First-principles data

formula & theory & remark & result \\
\hline
Zn$_{0.79}$Ga$_{0.21}$O$_{1.105}$ glass & r2SCAN+rVV10 & a learned potential made the glass & mean Z*_Ga 2.79 e; mean Z*_O -2.01 e; mean Z*_Zn 2.07 e \\
amorphous In50Sn28Al16Zn6 oxide & r2SCAN+rVV10 & a learned potential made the glass & mean Z*_Al 2.86 e; mean Z*_In 3.27 e; mean Z*_O -2.07 e; mean Z*_Sn 4.00 e; mean Z*_Zn 2.18 e \\
As$_{39}$Ge$_8$Te$_{53}$ glass & r2SCAN+rVV10 & a learned potential made the glass & mean Z*_As 0.55 e; mean Z*_Ge 1.97 e; mean Z*_Te -0.69 e \\
Al$_{0.32}$Ta$_{0.07}$Te$_{0.61}$O$_{1.875}$ glass & r2SCAN+rVV10 & a learned potential made the glass & mean Z*_Al 3.13 e; mean Z*_O -2.05 e; mean Z*_Ta 5.71 e; mean Z*_Te 3.96 e \\
amorphous Ga48In28Sn24 oxide & r2SCAN+rVV10 & a learned potential made the glass & mean Z*_Ga 3.00 e; mean Z*_In 3.32 e; mean Z*_O -2.07 e; mean Z*_Sn 4.04 e \\
amorphous Zn30Ga29In22Zr19 oxide & r2SCAN+rVV10 & a learned potential made the glass & mean Z*_Ga 2.97 e; mean Z*_In 3.27 e; mean Z*_O -2.20 e; mean Z*_Zn 2.14 e; mean Z*_Zr 4.98 e \\
SiMgBO$_x$N$_y$ glass (Si:Mg:B = 54:40:6, O:N = 65:35) & r2SCAN+rVV10 & a learned potential made the glass & mean Z*_B 2.01 e; mean Z*_Mg 2.07 e; mean Z*_N -2.15 e; mean Z*_O -1.84 e; mean Z*_Si 3.06 e \\
amorphous Al73Hf27 oxynitride with 47% N & r2SCAN+rVV10 & a learned potential made the glass & mean Z*_Al 2.75 e; mean Z*_Hf 4.49 e; mean Z*_N -2.63 e; mean Z*_O -2.25 e \\
Ba$_{0.4}$Al$_{0.35}$Hf$_{0.25}$O$_{1.425}$ glass & r2SCAN+rVV10 & a learned potential made the glass & mean Z*_Al 2.57 e; mean Z*_Ba 2.67 e; mean Z*_Hf 4.24 e; mean Z*_O -2.12 e \\
Al$_{0.73}$Ta$_{0.27}$O$_{1.77}$ glass & r2SCAN+rVV10 & a learned potential made the glass & mean Z*_Al 2.96 e; mean Z*_O -2.01 e; mean Z*_Ta 5.16 e \\
amorphous Si42Hf32Ge26 oxide & r2SCAN+rVV10 & a learned potential made the glass; the cells have voids & mean Z*_Ge 3.34 e; mean Z*_Hf 4.40 e; mean Z*_O -1.86 e; mean Z*_Si 3.40 e \\
In$_{0.61}$Zn$_{0.39}$O$_{1.31}$ glass & r2SCAN+rVV10 & a learned potential made the glass & mean Z*_In 3.21 e; mean Z*_O -2.14 e; mean Z*_Zn 2.12 e \\
amorphous In50Si30W20 oxide & r2SCAN+rVV10 & a learned potential made the glass & mean Z*_In 3.39 e; mean Z*_O -1.90 e; mean Z*_Si 3.33 e; mean Z*_W 4.92 e \\
Sn$_{0.52}$Si$_{0.26}$Zn$_{0.22}$O$_{1.78}$ glass & r2SCAN+rVV10 & a learned potential made the glass & mean Z*_O -1.92 e; mean Z*_Si 3.37 e; mean Z*_Sn 3.92 e; mean Z*_Zn 2.21 e \\
amorphous Ge39Sb12Se27S22 & r2SCAN+rVV10 & a learned potential made the glass & mean Z*_Ge 2.05 e; mean Z*_S -2.25 e; mean Z*_Sb 1.96 e; mean Z*_Se -2.00 e \\
amorphous Hf91La9 oxide & r2SCAN+rVV10 & a learned potential made the glass & mean Z*_Hf 4.99 e; mean Z*_La 4.28 e; mean Z*_O -2.52 e \\
As$_{38}$In$_{12}$Te$_{50}$ glass & r2SCAN+rVV10 & a learned potential made the glass & mean Z*_As 0.70 e; mean Z*_In 3.03 e; mean Z*_Te -1.23 e \\
Zr$_{0.76}$Ba$_{0.17}$Ti$_{0.07}$O$_{1.83}$ glass & r2SCAN+rVV10 & a learned potential made the glass & mean Z*_Ba 2.88 e; mean Z*_O -2.53 e; mean Z*_Ti 4.45 e; mean Z*_Zr 5.02 e \\
amorphous In75Hf20Ga5 oxide & r2SCAN+rVV10 & a learned potential made the glass & mean Z*_Ga 3.01 e; mean Z*_Hf 4.86 e; mean Z*_In 3.31 e; mean Z*_O -2.25 e \\
Ge$_{35}$S$_{50}$Te$_{15}$ glass & r2SCAN+rVV10 & a learned potential made the glass & mean Z*_Ge 2.43 e; mean Z*_S -1.54 e; mean Z*_Te -0.43 e \\
Al$_{0.74}$Hf$_{0.16}$Lu$_{0.1}$O$_{1.58}$ glass & r2SCAN+rVV10 & a learned potential made the glass & mean Z*_Al 2.82 e; mean Z*_Hf 4.53 e; mean Z*_Lu 3.54 e; mean Z*_O -2.00 e \\
Pb$_{0.45}$Nb$_{0.27}$Zr$_{0.2}$Bi$_{0.08}$O$_{1.645}$ glass & r2SCAN+rVV10 & a learned potential made the glass; the cells have voids & mean Z*_Bi 3.88 e; mean Z*_Nb 5.49 e; mean Z*_O -2.58 e; mean Z*_Pb 3.09 e; mean Z*_Zr 5.14 e \\
Al$_{0.72}$Ti$_{0.15}$Te$_{0.13}$O$_{1.64}$ glass & r2SCAN+rVV10 & a learned potential made the glass & mean Z*_Al 2.94 e; mean Z*_O -2.00 e; mean Z*_Te 4.11 e; mean Z*_Ti 4.21 e \\
amorphous Sn80Hf20 oxide & r2SCAN+rVV10 & a learned potential made the glass & mean Z*_Hf 4.92 e; mean Z*_O -2.15 e; mean Z*_Sn 4.15 e \\
amorphous Si42Al34Mg24 oxide & r2SCAN+rVV10 & a learned potential made the glass & mean Z*_Al 2.70 e; mean Z*_Mg 2.06 e; mean Z*_O -1.70 e; mean Z*_Si 3.09 e \\
Hf$_{0.55}$Si$_{0.26}$Al$_{0.19}$O$_{1.905}$ glass & r2SCAN+rVV10 & a learned potential made the glass & mean Z*_Al 2.95 e; mean Z*_Hf 4.69 e; mean Z*_O -2.12 e; mean Z*_Si 3.45 e \\
HfSiAlO$_x$N$_y$ glass (Hf:Si:Al = 40:34:26, O:N = 50:50) & r2SCAN+rVV10 & a learned potential made the glass & mean Z*_Al 2.87 e; mean Z*_Hf 4.59 e; mean Z*_N -2.69 e; mean Z*_O -2.29 e; mean Z*_Si 3.34 e \\
Ti$_{0.5}$Zr$_{0.36}$Si$_{0.14}$O$_2$ glass & r2SCAN+rVV10 & a learned potential made the glass & mean Z*_O -2.47 e; mean Z*_Si 3.89 e; mean Z*_Ti 4.94 e; mean Z*_Zr 5.37 e \\
Ge$_{16}$Sb$_{19}$Se$_{43}$Te$_{22}$ glass & r2SCAN+rVV10 & a learned potential made the glass & mean Z*_Ge 2.37 e; mean Z*_Sb 3.03 e; mean Z*_Se -1.82 e; mean Z*_Te -0.87 e \\
amorphous Si61Al39 oxynitride with 42% N & r2SCAN+rVV10 & a learned potential made the glass & mean Z*_Al 2.75 e; mean Z*_N -2.22 e; mean Z*_O -1.89 e; mean Z*_Si 3.21 e \\
SiBO$_x$N$_y$ glass (Si:B = 95:5, O:N = 95:5) & r2SCAN+rVV10 & a learned potential made the glass; the cells have voids & mean Z*_B 2.21 e; mean Z*_N -1.85 e; mean Z*_O -1.61 e; mean Z*_Si 3.18 e \\
an amorphous solid of 22.0% Ga, 24.0% Sn, 54.0% Te by atoms & r2SCAN+rVV10 & a learned potential made the glass & mean Z*_Ga 2.48 e; mean Z*_Sn 3.17 e; mean Z*_Te -2.43 e \\